At the r2SCAN-L level, a free-standing 2D crystal of Sn2PtS4Se2 (Cm) (2L) (remark: doubtful) shows an electron affinity χ of 4.99 eV.
At the DFT (LDA) level, the SrHN(010) surface (Pnma) (3.9 Å thick film) shows an electron affinity χ of 1.02 eV.
At the DFT (LDA) level, the ScMoO4F(001) surface (C2/m) (14.8 Å thick film) shows an electron affinity χ of 5.46 eV.
According to HSEsol+SOC, the ScBiO3(100) surface (P21/c) (13.0 Å thick film) has an electron affinity χ of 2.71 eV.
According to rVV10, a free-standing 2D crystal of CuC3NH4I (P-1) (1-layer-thick film) has an electron affinity χ of 3.73 eV.
At the HISS level, a sheet of Bi5SbSe2Te7 (Cm) (2 layers) (remark: doubtful) shows an electron affinity χ of 4.53 eV.
According to DFT-r2SCAN, a (001) film of AgCl (about 8 Å thick) has an electron affinity χ of 4.04 eV.
At the HSE12+SOC level, the (110) surface of Al2AsBi (I-42d) (8.5 Å film) shows an electron affinity χ of 3.80 eV.
According to WC, the (001) surface of scheelite-type CaMoO4 (I41/a) (11.3 Å film) has an electron affinity χ of 4.05 eV.
According to HISS, the hafnium monosulfide(110) surface (I41md) (8.3 Å thick film) has an electron affinity χ of 2.56 eV.
According to DFT-r2SCAN, the (100) surface of InGa3N4 (I-42m) (4.6 Å film) has an electron affinity χ of 4.10 eV.
At the rVV10 level, a free-standing 2D crystal of RhGaSe3 (P21/m) (3L) shows an electron affinity χ of 4.94 eV.
According to HLE17, a free-standing 2D crystal of ZrSnS4 (Pmn21) (1-layer-thick film) has an electron affinity χ of 7.55 eV.
According to DFT-r2SCAN, the CsNaHgF6(11-20) surface (P312) (5.9 Å thick film) has an electron affinity χ of 7.79 eV.
At the DFT-PBEsol level, the CdZn2Se3(11-20) surface (P3m1) (4.1 Å thick film) shows an electron affinity χ of 3.61 eV.
According to HISS, the La2FePdO6(11-20) surface (R-3) (11.3 Å thick film) (remark: not the ground state; doubtful) has an electron affinity χ of 5.06 eV.